With HSE06 on r²SCAN geometries, we obtain for a Ga atom (bonded to 4 O; 3.76 Å from the defect) at an O vacancy (charge 0; the missing O was bonded to 1 In, 1 Ga and 2 Zn; nearest metals Ga at 1.7 Å, Zn at 1.7 Å, In at 2.6 Å, Zn at 2.8 Å and Ga at 3.7 Å) in a-InGaZnO4 (cooling rate 3 K/ps) (remark: such values missed their lab check; a learned potential made the glass) a quadrupole coupling C_Q of ⁷¹Ga of 29.3 MHz.